LDA predicts that a neutral missing N atom (v_{N}) in NiN2S2 (#12) (cell size N_atoms = 35) (remark: doubtful) has a net spin moment of the cell of 0.000 μB and a largest spin moment on one atom of 0.000 μB.